{"compound": "orthorhombic SnTi₃N", "space_group": "Cmcm, orthorhombic", "method": "MACE-MPA-0 (machine-learned potential)", "remark": "without LO-TO splitting", "top optical phonon [cm-1]": 517}